DFT (PBEsol) predicts that Pd7AuNi4Zn4 [Amm2] (middle pair) has a closest separation of the Au atom pair of 4.216 Å.